## Mg3SeTe2 (I-4m2)
PET-MAD-S 1.6 (machine-learned potential) results
shear modulus (VRH average): 14.78 GPa
aggregate Young's modulus Y (VRH): 39.37 GPa
C11: 62.44 GPa
C12: 21.15 GPa
C13: 33.17 GPa
C33: 51.30 GPa

## K2HgSe2 (C2/m)
PET-OMat-S (machine-learned potential) results
shear modulus (VRH average): 5.00 GPa
aggregate Young's modulus Y (VRH): 13.14 GPa
Poisson's ratio (Voigt–Reuss–Hill average): 0.315
longitudinal sound speed in the polycrystalline material: 2.249 km s⁻¹
transverse elastic wave velocity in the polycrystal: 1.168 km s⁻¹
ΘD (elastic): 114.2 K

## Mn6Te5S (R32)
SevenNet-0 (machine-learned potential) results
remark: not the ground state
shear modulus (VRH average): 20.35 GPa
aggregate Young's modulus Y (VRH): 52.49 GPa
C11: 73.47 GPa
C12: 26.77 GPa
C13: 29.28 GPa
C33: 58.26 GPa

## H5NCl2 (Imm2)
rev-vdW-DF2 results
shear modulus (VRH average): 5.18 GPa
aggregate Young's modulus Y (VRH): 13.95 GPa
Poisson's ratio (Voigt–Reuss–Hill average): 0.346

## Zr3NbC2N2 (R-3m)
PET-MAD-S 1.6 (machine-learned potential) results
shear modulus (VRH average): 156.7 GPa
aggregate Young's modulus Y (VRH): 383.3 GPa
C11: 431.9 GPa
C12: 114.7 GPa
C13: 143.6 GPa
C33: 406.7 GPa

## Ca2Ge4Se3S3 (P2/m)
SevenNet-l3i5 (machine-learned potential) results
shear modulus (VRH average): 27.71 GPa
aggregate Young's modulus Y (VRH): 68.78 GPa
Poisson's ratio (Voigt–Reuss–Hill average): 0.241
longitudinal sound speed in the polycrystalline material: 4.411 km s⁻¹
transverse elastic wave velocity in the polycrystal: 2.577 km s⁻¹
ΘD (elastic): 297.7 K

## MoGa2SbO8 (Cmmm)
PET-OMat-S (machine-learned potential) results
remark: not the ground state
shear modulus (VRH average): 92.44 GPa
aggregate Young's modulus Y (VRH): 237.8 GPa
Poisson's ratio (Voigt–Reuss–Hill average): 0.286
longitudinal sound speed in the polycrystalline material: 7.142 km s⁻¹
transverse elastic wave velocity in the polycrystal: 3.909 km s⁻¹
ΘD (elastic): 581.8 K

## Sn2GeSi (R-3m)
PET-OMat-S (machine-learned potential) results
shear modulus (VRH average): 25.82 GPa
aggregate Young's modulus Y (VRH): 65.32 GPa
C11: 81.01 GPa
C12: 28.37 GPa
C13: 25.44 GPa
C33: 96.72 GPa

## Ta6Pt7 (R-3m)
EAM (force field) results
shear modulus (VRH average): 45.68 GPa
aggregate Young's modulus Y (VRH): 126.9 GPa
C11: 263.3 GPa
C12: 157.6 GPa
C13: 152.0 GPa
C33: 260.5 GPa

## Au4Ag5 (I4/mmm)
EAM (force field) results
shear modulus (VRH average): 32.66 GPa
aggregate Young's modulus Y (VRH): 89.95 GPa
C11: 173.1 GPa
C12: 77.71 GPa
C13: 111.4 GPa
C33: 150.0 GPa

## CaOsCoC2 (I-4m2)
PET-OMat-S (machine-learned potential) results
shear modulus (VRH average): 48.81 GPa
aggregate Young's modulus Y (VRH): 128.4 GPa
C11: 253.1 GPa
C12: 136.0 GPa
C13: 47.49 GPa
C33: 150.8 GPa

## Zr6GeP2 (P-62m)
SevenNet-0 (machine-learned potential) results
shear modulus (VRH average): 43.60 GPa
aggregate Young's modulus Y (VRH): 117.9 GPa
C11: 186.4 GPa
C12: 112.1 GPa
C13: 103.9 GPa
C33: 182.1 GPa

## Nb3Mo3GaGe (R3)
PET-OMAD-S (machine-learned potential) results
shear modulus (VRH average): 87.65 GPa
aggregate Young's modulus Y (VRH): 227.6 GPa
C11: 301.4 GPa
C12: 127.2 GPa
C13: 137.2 GPa
C33: 289.3 GPa

## NiPt4Al5 (P3m1)
PET-OMat-S (machine-learned potential) results
shear modulus (VRH average): 29.92 GPa
aggregate Young's modulus Y (VRH): 83.61 GPa
C11: 176.6 GPa
C12: 108.1 GPa
C13: 100.5 GPa
C33: 261.8 GPa

## NbIr3Ga2 (P4/mmm), at 5 gigapascals
SevenNet-l3i5 (machine-learned potential) results
shear modulus (VRH average): 51.19 GPa
aggregate Young's modulus Y (VRH): 143.8 GPa
C11: 343.4 GPa
C12: 201.9 GPa
C13: 211.5 GPa
C33: 320.5 GPa

## Sr2CuAuO4 (C2/m)
DFT-PBEsol results
shear modulus (VRH average): 33.82 GPa
aggregate Young's modulus Y (VRH): 90.48 GPa
Poisson's ratio (Voigt–Reuss–Hill average): 0.338
longitudinal sound speed in the polycrystalline material: 4.441 km s⁻¹
transverse elastic wave velocity in the polycrystal: 2.199 km s⁻¹

## NbZn2In (P4/mmm)
PET-MAD-S 1.6 (machine-learned potential) results
shear modulus (VRH average): 57.02 GPa
aggregate Young's modulus Y (VRH): 145.6 GPa
C11: 155.3 GPa
C12: 89.52 GPa
C13: 83.92 GPa
C33: 153.7 GPa

## CaZnOS (P63mc)
DFT-PBEsol results
shear modulus (VRH average): 35.83 GPa
aggregate Young's modulus Y (VRH): 93.15 GPa
C11: 136.8 GPa
C12: 58.97 GPa
C13: 51.59 GPa

## Pb4CdS3Se2 (I4/mmm)
DFT-PBEsol results
shear modulus (VRH average): 26.94 GPa
aggregate Young's modulus Y (VRH): 69.09 GPa
C11: 88.87 GPa
C12: 52.40 GPa
C13: 16.04 GPa
C33: 129.4 GPa

## In4AlSb5 (R-3m)
PET-MAD-S 1.6 (machine-learned potential) results
shear modulus (VRH average): 25.58 GPa
aggregate Young's modulus Y (VRH): 66.08 GPa
C11: 85.82 GPa
C12: 31.81 GPa
C13: 41.64 GPa
C33: 73.99 GPa

## SrBa3Au4 (P3m1)
PET-OMAD-S (machine-learned potential) results
shear modulus (VRH average): 6.11 GPa
aggregate Young's modulus Y (VRH): 16.81 GPa
C11: 55.56 GPa
C12: 36.48 GPa
C13: 8.63 GPa
C33: 22.31 GPa

## Mg2Zn5O7 (Imm2), Imm2 order with 29% unlike pairs
rigid-ion Morse (force field) results
shear modulus (VRH average): 35.58 GPa
aggregate Young's modulus Y (VRH): 98.52 GPa
Poisson's ratio (Voigt–Reuss–Hill average): 0.385
longitudinal sound speed in the polycrystalline material: 6.217 km s⁻¹
transverse elastic wave velocity in the polycrystal: 2.693 km s⁻¹
ΘD (elastic): 398.0 K

## Cd2SnGeP3As (Pm)
MACE-MPA-0 (machine-learned potential) results
shear modulus (VRH average): 14.45 GPa
aggregate Young's modulus Y (VRH): 39.76 GPa
highest phonon frequency at q = 0 for the cell used in the calculation: 328.3 1/cm
energy relative to the ordered P1 structure: 56.96 meV/atom
Poisson's ratio (Voigt–Reuss–Hill average): 0.376
longitudinal sound speed in the polycrystalline material: 3.943 km s⁻¹

## ZnInSiN3 (Cc)
PET-OMAD-S (machine-learned potential) results
shear modulus (VRH average): 84.89 GPa
aggregate Young's modulus Y (VRH): 218.5 GPa
Poisson's ratio (Voigt–Reuss–Hill average): 0.287
longitudinal sound speed in the polycrystalline material: 6.960 km s⁻¹
transverse elastic wave velocity in the polycrystal: 3.804 km s⁻¹
ΘD (elastic): 554.6 K